Computed values

Li2CdSnS4 (Pmn21) was studied in Slack's formula on r2SCAN+rVV10's elastic constants, where its lattice thermal conductivity at 300 K from the Slack model equals 0.9 W/m·K.

Within Slack's formula on r2SCAN's elastic constants, Ruddlesden-Popper Ba2SnO4 (I4/mmm) is found to have a lattice thermal conductivity at 300 K from the Slack model of 9.28 W/m·K.

MgCd₄Se₅ (I-4, #82) was studied in Slack's formula on r2SCAN+rVV10's elastic constants, where its lattice thermal conductivity at 300 K from the Slack model equals 0.7 W/m·K.

Ca3Ga2Ge4O14 (C2) was studied in Slack's formula on r2SCAN's elastic constants, where its lattice thermal conductivity at 300 K from the Slack model equals 2.01 W/m·K.

Within Slack's formula on r2SCAN's elastic constants, Zn2SiO4-III (Pnma) is found to have a lattice thermal conductivity at 300 K from the Slack model of 1.99 W/m·K.

ThOS (P4/nmm, #129) was studied in Slack's formula on r2SCAN's elastic constants, where its lattice thermal conductivity at 300 K from the Slack model equals 11.4 W/m·K.

Within Slack's formula on r2SCAN+rVV10's elastic constants, Bi₂Sb₂Te₃Se₃ (R3m, #160) is found to have a lattice thermal conductivity at 300 K from the Slack model of 2.2 W/m·K.